DFT results

[r²SCAN+rVV10] Cu₄O₄Sn (Pcca): density = 6.53 g/cm³, energy above competing phases = 84 meV/atom, cohesive energy = 4.41 eV/atom
[r²SCAN+U] Co₁₃Cu₅O₂₄ (I-4m2): density = 6.26 g/cm³, energy above competing phases = 5 meV/atom
[DFT (r2SCAN)] Ag₂MgO₂ (I-42d): density = 6.71 g/cm³, energy above competing phases = 136 meV/atom, cohesive energy = 3.77 eV/atom
[r²SCAN+rVV10] Ag₂Cd₄Hg₈Pd₄S₃ (P-4m2): density = 10.47 g/cm³, cohesive energy = 2.38 eV/atom, states at Fermi level = 0.224 per eV per atom
[DFT (r2SCAN)] HfFe9Ge4Si2Bi (R3m): density = 8.64 g/cm³, energy above competing phases = 104 meV/atom, cohesive energy = 4.55 eV/atom, states at Fermi level = 0.39 per eV per atom
[r²SCAN+U] MgO₆PdV₂ (P-1): density = 4.52 g/cm³, energy above competing phases = 172 meV/atom
[DFT (r2SCAN)] AgS₂Sb (P4₁22): density = 5.45 g/cm³, energy above competing phases = 30 meV/atom, cohesive energy = 3.06 eV/atom; vs experiment: AgS2Sb (miargyrite, C2/c): density 5.29 g/cm³ (X-ray density from unit cell)
[r²SCAN+U] GeO₄V (P-42₁m): density = 5.43 g/cm³, energy above competing phases = 1 meV/atom
[DFT (r2SCAN)] K₂O (P4/nmm): density = 2.51 g/cm³, energy above competing phases = 66 meV/atom, cohesive energy = 2.61 eV/atom; vs experiment: K2O (Fm-3m): cohesive energy 2.73 eV per atom (atomization enthalpy at 298 K, from measured heats, thermochemical cycle); K2O (cubic, Fm-3m): density 2.32 g/cm³ (298 K)
[DFT (r2SCAN)] Ca3La2N4 (P-3m1): density = 4.51 g/cm³, energy above competing phases = 223 meV/atom, cohesive energy = 4.68 eV/atom
[DFT (r2SCAN)] AsCr (P2₁3), spin-restricted: density = 7.92 g/cm³, cohesive energy = 3.04 eV/atom, states at Fermi level = 1.237 per eV per atom; vs experiment: AsCr (B31 (MnP type), Pnma): density 6.81 g/cm³
[DFT (r2SCAN)] MnNb2N3 (P63/mmc): density = 7.59 g/cm³, energy above competing phases = 14 meV/atom, cohesive energy = 6.16 eV/atom, states at Fermi level = 0.19 per eV per atom
[DFT (r2SCAN)] AlNb₂Ti (F-43m): density = 6.31 g/cm³, energy above competing phases = 80 meV/atom, cohesive energy = 5.49 eV/atom, states at Fermi level = 0.97 per eV per atom
[r²SCAN+rVV10] ZnSnWSe5 (P3m1): density = 6.80 g/cm³, energy above competing phases = 226 meV/atom, cohesive energy = 3.76 eV/atom, states at Fermi level = 0.19 per eV per atom
[r²SCAN+rVV10] F₆ScY (Pmn2₁): density = 4.59 g/cm³, energy above competing phases = 8 meV/atom, cohesive energy = 6.14 eV/atom
[DFT (r2SCAN)] GeN (P-1): density = 5.26 g/cm³, energy above competing phases = 67 meV/atom, cohesive energy = 4.41 eV/atom, states at Fermi level = 0.04 per eV per atom
[r²SCAN+U] O₅Sr₂V₂ (Ama2): density = 4.82 g/cm³, energy above competing phases = 28 meV/atom
[r²SCAN+rVV10] HfTa2O7 (C2/c): density = 8.99 g/cm³, energy above competing phases = 16 meV/atom, cohesive energy = 7.67 eV/atom
[r²SCAN+U] NiO (P6₃/mmc): density = 6.72 g/cm³, energy above competing phases = 79 meV/atom; vs experiment: NiO (NaCl type, Fm-3m): density 6.8 g/cm³ (pycnometry)
[DFT (r2SCAN)] Sn₅SrZn (R3m): density = 5.50 g/cm³, energy above competing phases = 74 meV/atom, cohesive energy = 2.99 eV/atom, states at Fermi level = 0.12 per eV per atom
[r²SCAN+rVV10] Ag₂As₂V (R-3m): density = 7.75 g/cm³, energy above competing phases = 207 meV/atom, cohesive energy = 3.55 eV/atom, states at Fermi level = 0.18 per eV per atom
[r²SCAN+rVV10] CuMoS₂ (F-43m): density = 6.09 g/cm³, energy above competing phases = 247 meV/atom, cohesive energy = 4.57 eV/atom
[DFT (r2SCAN)] Mn2ZnGa (P4/mmm): density = 7.14 g/cm³, cohesive energy = 2.84 eV/atom, states at Fermi level = 0.421 per eV per atom
[r²SCAN+rVV10] Cr₂Mn₃ (I4/mmm): density = 6.74 g/cm³, energy above competing phases = 24 meV/atom, cohesive energy = 3.55 eV/atom, states at Fermi level = 0.43 per eV per atom